crystal	space group	functional	remark	bulk modulus K [GPa]
rhombohedral MgPb4S2Se3	R3m, #160	PET-OMat-S (machine-learned potential)	-	48
orthorhombic Zn5IrPd10	Immm, #71	PET-MAD-S 1.6 (machine-learned potential)	-	151
Mg3Y3LuCo2	Pm	PET-OMat-S (machine-learned potential)	-	47
orthorhombic Fr8HfZrTe8	Amm2, #38	PET-MAD-S 1.6 (machine-learned potential)	-	10
orthorhombic PbSbO2I	Cmcm, #63	DFT-PBEsol	-	48
tetragonal Sc2Pd2Sn	P4/mbm, #127	DFT-PBEsol	-	114
tetragonal NbIr2Rh	P4/mmm, #123	DFT-PBEsol	-	325
Sc2GaF9	P-3m1	DFT-PBEsol	-	104
monoclinic MgZnHg4Se6	Cm, #8	DFT-PBEsol	-	52
tetragonal Li2HgSiSe4	I-42m, #121	SevenNet-0 (machine-learned potential)	-	29
monoclinic Mg2NiBr6	C2/m, #12	rVV10	-	24
monoclinic Cd4HgS2Se3	Cm, #8	PET-MAD-S 1.6 (machine-learned potential)	-	52
orthorhombic Sr2Pd2SiGe5	Amm2, #38	PET-MAD-S 1.6 (machine-learned potential)	-	75
HgZn3S4	Amm2	DFT (r2SCAN)	-	72
KBaMo6Te6	P-6	PET-OMat-S (machine-learned potential)	-	35
monoclinic Al6SbPAs4	Cm, #8	GFN1-xTB (tight binding)	-	69
LaYMg4Cd2	P4/mmm	vdW-DF2	-	39
MgHgSe2	Cm	DFT (r2SCAN)	-	49
tetragonal Mg2AuSn	P4/mmm, #123	PET-OMat-S (machine-learned potential)	-	53
La2NiPdZn	Cm	DFT (r2SCAN)	-	77
Ag6Al	C2/m	MACE-MPA-0 (machine-learned potential)	-	83
orthorhombic Ru2AgCu3	Amm2, #38	DFT (r2SCAN)	-	187
tetragonal RhNi4	I4/mmm, #139	DFT (r2SCAN)	doubtful	222
rhombohedral Ca2BiSb	R3m, #160	DFT-PBEsol	-	35
NdAlSiGe	P3m1	MACE-MPA-0 (machine-learned potential)	-	74
monoclinic Ba2Au6Tl3In3	Pm, #6	DFT (r2SCAN)	-	57
cubic Fr2TlRhF6	Fm-3m, #225	DFT-PBEsol	-	40
tetragonal Ca3CuN2O	P4/mmm, #123	MACE-MPA-0 (machine-learned potential)	-	83
monoclinic La6C2N	C2/m, #12	DFT-PBEsol	-	40
monoclinic Y2Cu3Al2	C2/m, #12	DFT-PBEsol	-	90
HfTiGe	I4/mmm	MACE-MPA-0 (machine-learned potential)	-	146
tetragonal Zr8Bi	I4/mmm, #139	SevenNet-l3i5 (machine-learned potential)	-	80